HSE06 run on PbSn2S3 (P-3m1), on the lattice of PbSn2Se3 finished: calculated E_gap = 0.38 eV